Simulation summary

monoclinic HfO2 (P21/c) alloyed with Te at 12.5% of the metal sites, stress-free, one quasi-random Hf28Te4O64 cell
functional: DFT (r2SCAN)
⟨ε^S⟩, static relative permittivity: 21.4
smallest principal component of the clamped static dielectric tensor: 18.2
intermediate principal static dielectric constant at constant strain: 22.0
highest principal static relative permittivity at constant strain: 24.2

initially bare wurtzite ZnO(10-10) with 3.0 O/nm² each replaced by 2 F, reaction O(surface) + 2 HF(g) → 2 F(surface) + H2O(g), 1.34 nm² cell
functional: RPBE//r2SCAN+rVV10
remark: not checked against measurements
avg. reaction energy, zero to current coverage: -1.38 eV
average ΔE of reaction over the coverage range from 1.5 per nm² to the present coverage: -1.33 eV

bare Cu(111), reaction SiH3(NiPr2) → C6H16NSi* + H* (by C-H scission; SiH3(NiPr2) = (diisopropylamino)silane) at a full inhibitor layer of aniline (bound by aniline → C6H6N* + ½ H2; 5.4 per nm²), 1.48 nm² cell, gas at 10 Pa
functional: transition-state theory on r2SCAN+rVV10
remark: not checked against measurements; a surface atom is drawn up, over an unknown barrier; from a constrained structure, not a true saddle; with estimated vibrations
Arrhenius activation energy for reaction from the adsorbed state (250 °C): 3.45 eV
log10 of the prefactor of the reaction from the adsorbed state in s⁻¹ at 250 °C: 12.4
log k (base 10, k in s⁻¹) for the surface reaction from the adsorbed state at 250 °C: -20.9
log10 of the reaction probability per surface collision at 250 °C: -35.6

amorphous In-Ga-Zn-O (In:Ga:Zn = 1:3:2), O atom (bonded to 3 Ga; 2.98 Å from the defect) at an O vacancy (charge 0; the missing O was bonded to 3 Ga; nearest metals Ga at 1.4 Å, Ga at 1.7 Å, Ga at 1.9 Å, Zn at 3.5 Å and Zn at 3.5 Å)
functional: LAK on r2SCAN geometries
remark: such values missed their lab check; a learned potential made the glass
NQCC C_Q for ¹⁷O: 5.46 MHz

cubic In2O3, O_i center, charge +2, C1 symmetry, local vibrational mode: the highest of 2
functional: DFT (r2SCAN)
kinetic energy distribution (KED) fraction for the O atom in the defect: 0.59
mode kinetic energy fraction on O at 1.44 Å from the defect's O: 0.28
mode kinetic energy fraction on O at 1.46 Å from the defect's O: 0.13
vibration angle of the defect's O atom from a ⟨111⟩ direction: 17 °

PtCuAsS2 [Cmc2_1], r2SCAN structure, axes a < c < b
functional: DFT (r2SCAN)
remark: its Fermi surface is small, so slight doping could change this greatly; it has a gap, or nearly one, in some functional, so may be no metal
specific Sharvin conductance, (111) plane: 0.0204 ×10¹⁵ S/m²

amorphous HfO2 with 6.7 OH per 100 Å² of surface, tetrakis(dimethylamido)hafnium adsorbed on a full inhibitor layer of iodoethane (bound by EtI → C2H5* + I*; 1.7 per nm²), less one molecule per cell,, 1.19 nm² cell, gas at 10 Pa
functional: transition-state theory on ωB97M-V//r2SCAN+rVV10
remark: not checked against measurements; one patch of a glass that a learned potential made; with estimated vibrations
log10 θ_mol,eq (fractional, non-reactive) at 250 °C: -2.7

Zn-Zr co-doped wurtzite GaN with 25% Zn and 25% Zr on the cation sites, stress-free, one quasi-random Ga24Zn12Zr12N48 cell
functional: r2SCAN+rVV10
average Born effective charge of Ga perpendicular to the c axis: 2.77 e
mean transverse (Born) effective charge Z*T of Ga for displacement and polarization along c: 2.86 e
average Born effective charge of Zn perpendicular to the c axis: 1.94 e
mean transverse (Born) effective charge Z*T of Zn for displacement and polarization along c: 2.03 e
average Born effective charge of Zr perpendicular to the c axis: 3.95 e
mean transverse (Born) effective charge Z*T of Zr for displacement and polarization along c: 4.44 e

aqueous-phase Ge–H bond breaking induced by OH⁻ in the GeH(SiH3)F–H cluster representing SiGe, 3 further explicit waters, etchant at 1 mol/L, associative path
functional: ωB97M-V/C-PCM//B3LYP-D4
remark: this method missed its lab check; no saddle was found, so a constrained structure stands in for it; in ωB97M-V/SMD it lies below a neighboring minimum, so is no barrier from that side
Gibbs free energy of TS2 (Ge–H bond cleavage) relative to the separated reactants at 25 °C: 86.4 kJ/mol

pair of neutral V and Os atoms in vacuum, lowest electronic state found, relative to the separate atoms
functional: scalar-relativistic PBE0
remark: not checked against measurements; lacks spin-orbit coupling, which matters here
E_int at R = 1 Å: 125.9 eV
E_int at R = 1.1 Å: 72.58 eV
E_int at R = 1.2 Å: 40.62 eV
E_int at R = 1.3 Å: 21.31 eV
E_int at R = 1.4 Å: 9.952 eV
E_int at R = 1.5 Å: 3.461 eV

gaseous SiF3(OMe)⁺, doublet, cation of: trifluoro(methoxy)silane
functional: ωB97X-D3(BJ)
zero-point energy: 1.322 eV

Sn at the Σ7 (21-30)[0001] symmetric tilt grain boundary in hcp Ru, substituting for Ru, 3.28 solute atoms per nm²
functional: r2SCAN + Landauer transport
remark: this method missed its lab check on pure metals' clean boundaries; may not be converged
solute-induced increase in specific grain boundary resistance: 0.312 fΩ m²
area-normalized resistance: 0.888 fΩ m²
mean reflection coefficient for electrons: 56.5 %
Landauer conductance per unit area: 0.6368 ×10¹⁵ S/m²